Calculated properties

At the N12 level, the (100) surface of MnCoNi2 (space group I4/mmm) (3.5 Å film) shows a work function φ of 4.2 eV.
At the r²SCAN level, the (0001) surface of Ta2Nb5 (space group R-3m) (13.3 Å film) shows a work function φ of 3.9 eV.